Simulation summary

NbTe3Se8 (C2/m); HSE06+D3(BJ) (remark: doubtful: the cell and its end members may not have kept one structure); energy of mixing from TeSe2 and NbSe2 in the C2/m structure 58.45 meV/atom
ZrAuIn (F-43m); hybrid DFT (HSE06) (remark: doubtful: it includes the strain energy of another functional's geometry); formation energy -0.57 eV/atom
indium (I4/mmm); DFT (r2SCAN); lattice constant a 3.210 Å; lattice constant c 5.100 Å; density 7.257 g/cm³; mean distance to the nearest neighbour 3.210 Å; shortest distance from In to its first shell of neighbours 3.210 Å; longest distance from In to its first shell of neighbours 3.414 Å [measured: a = 3.251 Å (tetragonal, 298 K, body-centred cell), density = 7.31 g/cm³ (distorted ccp)]
YSbO3 (R3m); LAK (remark: doubtful); hole mass (harmonic mean over directions) 2.047 m_e